Simulation summary

MgCuAl3 [Pnma, No. 62] by r2SCAN+rVV10 -> elongation of the equilibrium shape 1.07, flatness of the equilibrium shape 1.09, share of the equilibrium shape on its main form of face 28 %, mean surface energy of the equilibrium shape 1.164 J/m², formation energy of a 5 nm particle 0.049 eV per atom, sphericity of the equilibrium shape 0.96
UHfZr2C4 [R3m] by r2SCAN meta-GGA -> elongation of the equilibrium shape 1.01, flatness of the equilibrium shape 1, mean surface energy of the equilibrium shape 1.609 J/m², formation energy of a 5 nm particle -0.634 eV per atom
SrNi2P4 [Fddd, No. 70] by r2SCAN meta-GGA -> elongation of the equilibrium shape 1.14, flatness of the equilibrium shape 1.03, share of the equilibrium shape on its main form of face 27 %, mean surface energy of the equilibrium shape 0.85 J/m², formation energy of a 5 nm particle -0.620 eV per atom, sphericity of the equilibrium shape 0.96
Nb3AsTe3 [P63/m] by r2SCAN+rVV10 -> elongation of the equilibrium shape 1, flatness of the equilibrium shape 1, mean surface energy of the equilibrium shape 0.89 J/m², formation energy of a 5 nm particle -0.471 eV per atom, sphericity of the equilibrium shape 0.93
NiGa5 [I4/mcm, No. 140] by r2SCAN meta-GGA -> elongation of the equilibrium shape 1.1, flatness of the equilibrium shape 1, mean surface energy of the equilibrium shape 0.83 J/m², formation energy of a 5 nm particle -0.051 eV per atom, sphericity of the equilibrium shape 0.96
NaNb6Te6Se2 [P-3, No. 147] by r2SCAN+rVV10 -> elongation of the equilibrium shape 1.07, flatness of the equilibrium shape 1, share of the equilibrium shape on its main form of face 39 %, mean surface energy of the equilibrium shape 0.82 J/m², formation energy of a 5 nm particle -0.550 eV per atom, sphericity of the equilibrium shape 0.95
ZnIn2SnSb4 [I-42m, No. 121] by r2SCAN+rVV10 -> elongation of the equilibrium shape 1.09, flatness of the equilibrium shape 1, share of the equilibrium shape on its main form of face 47 %, mean surface energy of the equilibrium shape 0.618 J/m², formation energy of a 5 nm particle 0.024 eV per atom, sphericity of the equilibrium shape 0.95
Ba4HfO6 [R-3c, No. 167] by r2SCAN+rVV10 -> elongation of the equilibrium shape 1.317, flatness of the equilibrium shape 1, share of the equilibrium shape on its main form of face 42 %, mean surface energy of the equilibrium shape 0.91 J/m², formation energy of a 5 nm particle -3.062 eV per atom, sphericity of the equilibrium shape 0.94
ordered Hf0.75Zr2.25O [R32, No. 155] by r2SCAN+rVV10 -> elongation of the equilibrium shape 1.05, flatness of the equilibrium shape 1, mean surface energy of the equilibrium shape 2.13 J/m², formation energy of a 5 nm particle -1.246 eV per atom, sphericity of the equilibrium shape 0.96
antiperovskite Sr3PbO [Pm-3m, No. 221] by r2SCAN+rVV10 -> elongation of the equilibrium shape 1, flatness of the equilibrium shape 1, share of the equilibrium shape on its main form of face 55 %, mean surface energy of the equilibrium shape 0.86 J/m², formation energy of a 5 nm particle -1.522 eV per atom, sphericity of the equilibrium shape 0.961
delta′-dititanium nitride by r2SCAN meta-GGA -> elongation of the equilibrium shape 1.01, flatness of the equilibrium shape 1, share of the equilibrium shape on its main form of face 53 %, mean surface energy of the equilibrium shape 2.184 J/m², formation energy of a 5 nm particle -1.212 eV per atom, sphericity of the equilibrium shape 0.87
Zn4MnTe4Se [I-4, No. 82] by r2SCAN+rVV10 -> elongation of the equilibrium shape 1.026, flatness of the equilibrium shape 1, share of the equilibrium shape on its main form of face 64 %, mean surface energy of the equilibrium shape 0.47 J/m², formation energy of a 5 nm particle -0.470 eV per atom, sphericity of the equilibrium shape 0.91
La5Bi3 [P63/mcm] by r2SCAN+rVV10 -> elongation of the equilibrium shape 1, flatness of the equilibrium shape 1.083, share of the equilibrium shape on its main form of face 33 %, mean surface energy of the equilibrium shape 0.92 J/m², formation energy of a 5 nm particle -0.769 eV per atom, sphericity of the equilibrium shape 0.96
Sc4ZrO [C2/c, No. 15] by r2SCAN meta-GGA -> elongation of the equilibrium shape 1.07, flatness of the equilibrium shape 1, share of the equilibrium shape on its main form of face 22 %, mean surface energy of the equilibrium shape 1.356 J/m², formation energy of a 5 nm particle -0.839 eV per atom, sphericity of the equilibrium shape 0.95
ScCrC2 [P63/mmc, No. 194] by r2SCAN+rVV10 -> elongation of the equilibrium shape 1.15, flatness of the equilibrium shape 1, share of the equilibrium shape on its main form of face 40 %, mean surface energy of the equilibrium shape 2.36 J/m², formation energy of a 5 nm particle -0.221 eV per atom, sphericity of the equilibrium shape 0.95
BaIn4 [I4/mmm, No. 139] by r2SCAN+rVV10 -> elongation of the equilibrium shape 1.09, flatness of the equilibrium shape 1, mean surface energy of the equilibrium shape 0.68 J/m², formation energy of a 5 nm particle -0.356 eV per atom, sphericity of the equilibrium shape 0.94
Ba3In2O6 [I4/mmm] by r2SCAN meta-GGA -> elongation of the equilibrium shape 1, flatness of the equilibrium shape 1.1, share of the equilibrium shape on its main form of face 49 %, mean surface energy of the equilibrium shape 0.77 J/m², formation energy of a 5 nm particle -2.302 eV per atom, sphericity of the equilibrium shape 0.90
monocalcium aluminate-II by r2SCAN meta-GGA (remark: with most of the surface rearranged) -> elongation of the equilibrium shape 1.029, flatness of the equilibrium shape 1.18, share of the equilibrium shape on its main form of face 16 %, mean surface energy of the equilibrium shape 1.50 J/m², formation energy of a 5 nm particle -3.169 eV per atom, sphericity of the equilibrium shape 0.95
In6Se7 [P21/m, No. 11] by r2SCAN+rVV10 -> elongation of the equilibrium shape 1.06, flatness of the equilibrium shape 1.29, share of the equilibrium shape on its main form of face 26 %, mean surface energy of the equilibrium shape 0.424 J/m², formation energy of a 5 nm particle -0.555 eV per atom, sphericity of the equilibrium shape 0.91
In2SbTe [I41/amd] by r2SCAN+rVV10 -> elongation of the equilibrium shape 1, flatness of the equilibrium shape 1.02, mean surface energy of the equilibrium shape 0.44 J/m², formation energy of a 5 nm particle -0.149 eV per atom, share of the equilibrium shape on {001} 25.6 %
magnesium aluminate spinel [Fd-3m, No. 227] by r2SCAN meta-GGA (remark: with most of the surface rearranged) -> elongation of the equilibrium shape 1, flatness of the equilibrium shape 1, mean surface energy of the equilibrium shape 1.708 J/m², formation energy of a 5 nm particle -3.123 eV per atom, sphericity of the equilibrium shape 0.92; vs lab value: mean surface energy = 1.8 J/m² (spinel, surface enthalpy, derived indirectly, oxide melt solution calorimetry)
PaCu2Ga2 [P4/nmm, No. 129] by r2SCAN meta-GGA -> elongation of the equilibrium shape 1.06, flatness of the equilibrium shape 1, share of the equilibrium shape on its main form of face 29 %, mean surface energy of the equilibrium shape 1.65 J/m², formation energy of a 5 nm particle -0.095 eV per atom, sphericity of the equilibrium shape 0.97
CaCuSn3 [Cmmm] by r2SCAN+rVV10 -> elongation of the equilibrium shape 1.27, flatness of the equilibrium shape 1.04, mean surface energy of the equilibrium shape 0.787 J/m², formation energy of a 5 nm particle -0.177 eV per atom, sphericity of the equilibrium shape 0.94
Ba3Dy4O9 [R32, No. 155] by r2SCAN meta-GGA -> elongation of the equilibrium shape 1.04, flatness of the equilibrium shape 1, share of the equilibrium shape on its main form of face 48 %, mean surface energy of the equilibrium shape 0.96 J/m², formation energy of a 5 nm particle -3.352 eV per atom, sphericity of the equilibrium shape 0.921
CeRhAl4Si2 [P4/mmm, No. 123] by r2SCAN meta-GGA -> elongation of the equilibrium shape 1, flatness of the equilibrium shape 1.344, mean surface energy of the equilibrium shape 1.17 J/m², formation energy of a 5 nm particle -0.499 eV per atom, sphericity of the equilibrium shape 0.93
Ba3Nb5O15 [P4/mbm, No. 127] by r2SCAN meta-GGA -> elongation of the equilibrium shape 1, flatness of the equilibrium shape 1.054, mean surface energy of the equilibrium shape 1.06 J/m², formation energy of a 5 nm particle -3.003 eV per atom, sphericity of the equilibrium shape 0.93
ZrNi4Ir [F-43m] by r2SCAN meta-GGA -> elongation of the equilibrium shape 1, flatness of the equilibrium shape 1, share of the equilibrium shape on its main form of face 49 %, mean surface energy of the equilibrium shape 2.358 J/m², formation energy of a 5 nm particle -0.160 eV per atom, sphericity of the equilibrium shape 0.97
Ag2HgSiSeS3 [Cm] by r2SCAN+rVV10 -> elongation of the equilibrium shape 1.1, share of the equilibrium shape on its main form of face 31 %, sphericity of the equilibrium shape 0.927
Sc2TiIr5B2 [P4/mbm, No. 127] by r2SCAN meta-GGA -> elongation of the equilibrium shape 1, flatness of the equilibrium shape 1.13, share of the equilibrium shape on its main form of face 45 %, mean surface energy of the equilibrium shape 2.42 J/m², formation energy of a 5 nm particle -0.717 eV per atom, sphericity of the equilibrium shape 0.96
Sc3ZnN [Pm-3m, No. 221] by r2SCAN meta-GGA -> elongation of the equilibrium shape 1, flatness of the equilibrium shape 1, share of the equilibrium shape on its main form of face 55 %, mean surface energy of the equilibrium shape 1.584 J/m², formation energy of a 5 nm particle -0.880 eV per atom, sphericity of the equilibrium shape 0.92
ordered Cd0.2Zn0.8Te0.2Se0.8 [I-4m2, No. 119] by r2SCAN+rVV10 -> elongation of the equilibrium shape 1, flatness of the equilibrium shape 1.02, share of the equilibrium shape on its main form of face 68 %, mean surface energy of the equilibrium shape 0.49 J/m², formation energy of a 5 nm particle -0.631 eV per atom, sphericity of the equilibrium shape 0.91
Zr4Ta2C5 [C2/m, No. 12] by r2SCAN meta-GGA -> elongation of the equilibrium shape 1.04, flatness of the equilibrium shape 1, share of the equilibrium shape on its main form of face 66 %, mean surface energy of the equilibrium shape 1.96 J/m², formation energy of a 5 nm particle -0.681 eV per atom, sphericity of the equilibrium shape 0.82